| compound | space group | theory | net moment [μB per atom] |
|---|---|---|---|
| ZnWO4 | P2/c | r2SCAN meta-GGA | 0.00 |